Crystal; Space group; System; Theory; Remark; Result
amorphous mixed oxide of indium, gallium and zinc in the atomic proportions 4:2:3; -; O atom (neighbours Ga at 1.85 Å (which has 4 O), Ga at 1.86 Å (4 O), In at 2.19 Å (6 O)), defect-free, quenched sample 5, 1 eV broadening, energy scale calibrated to ZnO's measured peak; r2SCAN with half a core hole; "such values missed their lab check; a learned potential made the glass"; "onset energy of the oxygen K-edge NEXAFS spectrum at the 0.25 Mb level 532.56 eV; intensity-weighted mean energy of the O K-edge absorption (528–548 eV) 539.03 eV; energy of the 1st of 2 peaks in the oxygen K-edge X-ray absorption spectrum 536.1 eV; energy of the 2nd of 2 maxima in the oxygen K-edge X-ray absorption spectrum 539.1 eV"
alpha-aluminum(III) oxide; -; C_Al–Cl_O pair, charge +1, spin 1/2, about C1 symmetry, nucleus: Cl with 3 Al at 2.13 to 2.27 Å and 1 C at 2.39 Å, part of the defect, 2.39 Å from the atom with the most spin; hybrid DFT (HSE06); -; "Voronoi atomic spin population ρ 0.052 electrons; spin-up minus spin-down s occupation in the atom's PAW sphere 0.007 electrons; spin-up minus spin-down p occupation in the atom's PAW sphere 0.022 electrons; integrated d spin density inside the atomic PAW sphere 0.010 electrons"
O vacancy with an extra NH near the interface between amorphous InGaZnO₄ and its amorphous SiO₂ overlayer (structural model 2); -; 2.3 Å into the amorphous InGaZnO4 from interface 1; HISS; "one site in one model; the defect moves or rebonds away from this site; an unsure charge correction; a lower structure may be missing; the passivant doesn't stay bonded at the defect; includes a wider rearrangement of the stack; not checked against measurements"; "passivation reaction energy (negative if exothermic) exchanging atoms with N₂ molecules and H₂ molecules, Fermi level at mid-gap of amorphous InGaZnO₄ 1.03 eV; ΔE_rxn for passivation from NH₃ releasing H₂ (exothermic negative), at mid-gap E_F of amorphous InGaZnO₄ 2.25 eV"
amorphous SiO₂ slab bearing 1.4 free OH groups per square nanometer; -; one impact of a neutral 25 eV Ne atom, incident along the normal, aimed at a point 0.1 Å from the highest Si atom, on a line that passes 1.28 Å from O at the top and 1.96 Å from H 0.1 Å above the top, slab at 0 K, depths below the host's highest atom, negative above it; r2SCAN molecular dynamics; "the total energy wasn't well conserved; one trajectory, not a mean; a learned potential made the glass"; "slab KE at t = 30.1 fs 10.99 eV; slab KE at t = 37.6 fs 9.92 eV; slab KE at t = 45.1 fs 7.44 eV; slab KE at t = 85.6 fs 7.29 eV; slab KE at t = 247.2 fs 7.50 eV"
amorphous mixed oxide of indium, gallium and zinc in the atomic proportions 2:3:1; -; "Ga atom (bonded to 5 O; 3.35 Å from the defect) at interstitial H (charge +1; as a hydroxyl; nearest metals Zn at 2.5 Å, In at 2.7 Å, Zn at 2.7 Å, In at 2.8 Å and Ga at 3.1 Å)"; DFT (r2SCAN); "not checked against measurements; a learned potential made the glass; includes a lasting rearrangement of the glass; without the cell's charged background, about 0.2 eV higher per unit of positive charge; with the core hole its sign may differ"; "initial-state Ga 1s core-level binding energy shift relative to the Ga average in the defect-free film 0.14 eV; defect-induced initial-state shift in the Ga 1s binding energy of the same atom 0.02 eV"
gaseous NiCl2(C2H4); -; name: dichloro(ethylene)nickel; binary-encounter-Bethe (BEB) theory on G0W0 levels//ωB97X-D3(BJ); not checked against measurements; "total ionization cross section at an incident electron energy of 12 eV 0.344 Å²; total ionization cross section at an incident electron energy of 15 eV 2.09 Å²; total ionization cross section at an incident electron energy of 20 eV 5.23 Å²; total ionization cross section at an incident electron energy of 30 eV 9.80 Å²; total ionization cross section at an incident electron energy of 50 eV 13.8 Å²; total ionization cross section at an incident electron energy of 70 eV 14.8 Å²"
HfCp(NMe2)3 adsorbed on bare GaN(10-10); -; coverage 0.55 per nm², intact; HSE06-D3//r2SCAN+rVV10; "not checked against measurements; partly dissociated, with a bond stretched by over 18%; at best metastable, as a reacted form is lower in r2SCAN+rVV10"; binding energy to the surface (negative if bound) -3.95 eV
gadolinium-doped Hf₀.₅Zr₀.₅O₂ in the polar Pca2_1 phase, Gd on 12.5% of cation sites with compensating V_O on 3.12% of O sites; -; (111) film at 0% biaxial strain, one quasi-random Hf14Zr14Gd4O62 cell, lowest unconstrained path found for polarization reversal in 32 formula units; r2SCAN+rVV10; 4f levels left out; "volume per cation at the transition state 34.41 Å^3; calculated E_g (at the transition state) 3.75 eV"
the reaction CH3NH* → CH2NH* + H* on Al/Ru-terminated RuAl(110); -; -; optB88-vdW//rev-vdW-DF2; the same calculation in rev-vdW-DF2 missed its lab check; activation energy from the adsorbed reactant 0.54 eV
amorphous mixed oxide of indium, gallium and zinc in the atomic proportions 2:1:1; -; "Ga atom (neighbours O at 1.82, 1.88, 1.91 and 1.94 Å; nearest metal Zn at 2.89 Å; 2.55 Å from the defect) at interstitial H (charge +1; as a hydroxyl; nearest metals In at 2.5 Å, In at 2.5 Å, Ga at 2.5 Å, Ga at 2.5 Å and In at 2.9 Å)"; DFT (r2SCAN); "such values missed their lab check; a learned potential made the glass"; "⁷¹Ga NMR quadrupolar coupling parameter C_Q -22.0 MHz; asymmetry parameter η of the electric field gradient tensor 0.28"
bare Ir(111); -; C atom (bonded to 3 C) of intact adsorbed (1,5-cyclooctadiene)(ethylcyclopentadienyl)iridium, coverage 0.63 per nm²; RPBE ΔSCF on r2SCAN+rVV10 geometries; "not checked against measurements; partly dissociated, with a bond stretched by over 18%; a charge-transfer final state, so the main line may lie higher"; core-level C 1s binding-energy shift (relative to C bonded to 3 C and Ir in gaseous Ir(EtCp)(cod), after adding the adsorbate-free surface's work function) -1.43 eV
reaction Sc(cyclo[C(CH2)CHCHCHCH])* → Sc* + cyclo[C(CH2)CHCHCHCH]* on Sc/Si-terminated ScSi(010) (axes c < a < b); -; -; optB88-vdW//rev-vdW-DF2; the same calculation in rev-vdW-DF2 missed its lab check; activation energy from the adsorbed reactant 1.49 eV
H_ad–Y_W complex, free-standing 2H-phase WS₂ single layer; -; -; r2SCAN+rVV10; "the same atoms are lower as another defect; not checked against measurements"; formation energy when neutral (from hcp Y, H2 gas and bcc W) 0.96 eV
hydroxylated monoclinic HfO2(001), with 7.6 bridging OH per nm²; -; "surface Hf atom (bonded to 6 O, and to O of the adsorbate; 1.1 Å below the adsorbate-free surface's top heavy atom) beside intact adsorbed iPrOH, coverage 0.95 per nm²"; PBEsol ΔSCF on r2SCAN+rVV10 geometries; "its lab check passed, but had no case like this; less sure for a transition metal in a compound"; hafnium 4f7/2 core-electron binding energy shift (ΔCEBE) from the same level in the substrate 0.05 eV
the aqueous conversion of [MoO(NO3)(OH)2(H2O)2] (distorted octahedral, doublet, ligand bound by 1 O) to [MoO(NO3)(OH)2(H2O)] (octahedral, doublet, ligand bound by 2 O); -; "balanced by liquid water; ligand, in any protonation state: nitrate"; ωB97M-V/SMD//B3LYP-D4 with no outer waters; not checked against measurements; standard Gibbs free energy change at 25 °C -2.6 kJ/mol
amorphous In-Ga oxide (In:Ga = 1:5); -; "O atom (bonded to 1 In and 2 Ga; 3.66 Å from the defect) at an O vacancy holding two H (charge +2; as one H on metal and a hydroxyl; the missing O was bonded to 1 In and 2 Ga; nearest metals Ga at 1.8 Å, Ga at 1.9 Å, In at 2.3 Å, Ga at 3.1 Å and Ga at 3.3 Å)"; LAK on r2SCAN geometries; "such values missed their lab check; a learned potential made the glass"; oxygen-17 quadrupolar coupling C_Q 5.22 MHz
hexagonal boron nitride; -; C_B–C_B pair, at the measured lattice, charge +1, spin 1/2, about C2v symmetry, nucleus: B with 3 N at 1.42 to 1.52 Å, 2.49 Å from the atom with the most spin; hybrid DFT (HSE06); -; "C_Q(¹¹B) 3.46 MHz; η_Q 0.56; Voronoi atomic spin population ρ 0.002 electrons; spin-up minus spin-down p occupation in the atom's PAW sphere 0.002 electrons"
(2×1)-reconstructed Si(100) surface with one Si–OH and one Si–H per dimer, all Si–OH on the same side of the row; -; "N atom (in C4H12NSi; bonded to 2 C and Si; accepting an H bond from O) of the adsorbed product of the step O-H* + SiH2(NEt2)2 → O-SiH2(NEt2)* + HNEt2, coverage 0.85 per nm²"; PBEsol ΔSCF on r2SCAN+rVV10 geometries; "not checked against measurements; the surface is metastable, as it has a lower form; the product may have lower forms"; core-level N 1s binding-energy shift relative to N bonded to 2 C and Si in gaseous SiH2(NEt2)2 -0.13 eV
elemental ruthenium; Fm-3m; under a constant hydrostatic pressure of 4 GPa, in tension along [111], other stresses relaxed, stress and strain counted from the hydrostatic state; DFT (r2SCAN); "not checked against measurements; in r2SCAN an instability sets in before the peak"; "theoretical tensile strength, taken at the first true-stress peak 55.4 GPa; nominal tensile strain at the stress maximum 20 %"
Ge (Fd-3m) with Mg on 1.56% of the Ge sites (6.8×10²⁰ cm⁻³); -; periodic array of neutral dopants, at the undoped r2SCAN lattice, no spin-orbit coupling, conduction band edge taken at L; HSE06 on r2SCAN geometries; not checked against measurements; "shift caused by doping in the lowest of the levels split from the top of the valence band -0.687 eV; spectral weight in the lowest-energy level arising from valence band edge splitting 14 %; valence band edge shift due to doping (second split component from the bottom) 0.256 eV; spectral weight of the second-lowest sublevel of the split valence band edge 84 %"
TiCl₄ on N(CH₃)₂-covered C54 TiSi₂(111) (Si-terminated, initially 3.7 N(CH₃)₂/nm²); -; 1.36 nm² cell; RPBE//rev-vdW-DF2; the same calculation in rev-vdW-DF2 missed its lab check on clean surfaces; ΔE_ads (negative for stable adsorption) -0.05 eV
Sn at the Rh(111)/TiN(111) coincidence interface with N-terminated TiN; -; one solute atom per 1.00 nm², matched at 16:13 surface cells, rotated by 13.9°, TiN strained by -0.4% and -0.4%; RPBE; "the same calculation in r2SCAN missed its lab check; an idealized interface, with no sites tried inside the TiN"; Rice-Wang change in work of separation per solute atom, solute on the Rh fracture surface (negative if embrittling) -1.14 eV
sp²-bonded a-BN with one extra Ir atom; -; Fermi level at mid-gap; DD-PBE0 on r2SCAN geometries; "not checked against measurements; the glass is a bond-switching model; no lower charge was tried; the guest binds to a flaw of the glass in some cells"; most stable charge state 0.00 e
the gas-phase dissociative ionization e⁻ + Se(NEt2)(OH) → Se(OH)⁺ + NEt2 + 2 e⁻; -; -; PBE0-D3(BJ)//ωB97X-D3(BJ); not checked against measurements; 0 K thermochemical threshold energy 11.25 eV
a-InGaZnO₄ terminated by OH at an areal density of 6.9 nm⁻²; -; "band of the Ga-O stretch of OH bonded to Ga (the higher in wavenumber of 2 such; one mode per cell) at the reacting site before the step O-H* + AlMe3 → O-AlMe2* + CH4, 1.2 nm² cell"; r2SCAN+rVV10; one small patch, and a learned potential made the glass; "d_avg of the bonds involved in the stretching mode 1.789 Å; Cartesian interatomic force constant along the bond 19.8 eV/Å²"
WCl5 adsorbed on hydroxylated bixbyite In2O3(111), with 3.4 bridging OH per nm²; -; coverage 0.56 per nm², intact; HSE06-D3//r2SCAN+rVV10; "not checked against measurements; the gap nearly closes, so it's sensitive to the cell and method; a bond of the surface opens"; binding energy to the surface (negative if bound) -4.12 eV
amorphous mixed oxide of indium, gallium and zinc in the atomic proportions 3:1:1; -; "O atom (bonded to 2 In, 1 Ga and 1 Zn; 2.88 Å from the defect) at interstitial H (charge -1; as a hydroxyl; nearest metals Zn at 2.5 Å, Ga at 2.7 Å, In at 2.7 Å, Zn at 2.7 Å and In at 2.9 Å)"; DFT (r2SCAN); "not checked against measurements; a learned potential made the glass; it may ionize in a larger cell; metals trap two of the electrons, and in HSE06 such forms are almost never as stable as charge +1; without the cell's charged background, about 0.2 eV higher per unit of positive charge; with the core hole its sign may differ"; "initial-state O 1s core-level binding energy shift relative to the O average in the defect-free film 0.28 eV; defect-induced initial-state shift in the O 1s binding energy of the same atom -0.15 eV"
bare SnO₂(110) in the rutile structure; -; ordered monolayer of the thiol C6HF5S (R-SH → RS* + H*, R = pentafluorophenyl, H* on a surface anion); r2SCAN+rVV10 on rev-vdW-DF2 geometries; "not checked against measurements; sensitive to the slab's thickness; a small difference, which magnifies errors"; "reaction energy per additional molecule as coverage goes from 1.86 to 2.33 nm⁻² (negative if favourable) -1.9 eV; reaction energy per additional molecule as coverage goes from 2.33 to 3.11 nm⁻² (negative if favourable) -1.7 eV"
a-InZnO (In:Zn = 2:1); -; "O atom (bonded to 2 In and 2 Zn; 2.86 Å from the defect) at interstitial H (charge +1; as a hydroxyl; nearest metals In at 2.6 Å, Zn at 2.6 Å, In at 2.7 Å, In at 2.7 Å and In at 3.0 Å)"; HSE06 on r2SCAN geometries; "such values missed their lab check; a learned potential made the glass; includes a lasting rearrangement of the glass"; oxygen-17 quadrupolar coupling C_Q 2.04 MHz
cubic indium monoarsenide; F-43m; Pb_In defect, charge +1, no free-carrier scattering, 1e20 defects/cm³; PBEsol (partly with r2SCAN force constants) + T-matrix and Boltzmann transport; "the same calculation in r2SCAN missed its lab check on dopants that give free carriers; the defect's scattering is probably a little low; the host's gap nearly or wholly closes in this functional"; "mean phonon-defect scattering rate τ⁻¹ at 0.5 THz from the force-constant perturbation V_K alone 0.0054 ns⁻¹; mean phonon-defect scattering rate τ⁻¹ at 1 THz from the force-constant perturbation V_K alone 0.33 ns⁻¹; mean phonon-defect scattering rate τ⁻¹ at 1.5 THz from the force-constant perturbation V_K alone 15 ns⁻¹; mean phonon-defect scattering rate τ⁻¹ at 2 THz from the force-constant perturbation V_K alone 6.1 ns⁻¹"
zb-GaN:Mg,Ge with Mg on 12.5% and Ge on 12.5% of cation sites; -; stress-free, one quasi-random Ga36Mg6Ge6N48 cell; r2SCAN+rVV10; not checked against measurements; lattice constant a 4.504 Å
amorphous Si₃N₄ model with F and NH, rearranged, after 3.4 HF per square nanometre have adsorbed; -; 1.16 nm² cell; r2SCAN+rVV10; "a rebuilt layer, which a real surface needn't reach; one patch of a glass that a learned potential made"; "initial mean Bader charge of surface Si later bonded to 1 added F 3.22 e; Q_Bader (mean, after modification) of surface Si bonded to 1 added F 3.27 e; mean Si–N back-bond length before modification, for back bonds that stay intact, surface Si bonded to 1 of the added F 1.718 Å; mean interatomic distance along intact Si–N back bonds in the modified surface, for surface Si binding 1 added F 1.720 Å"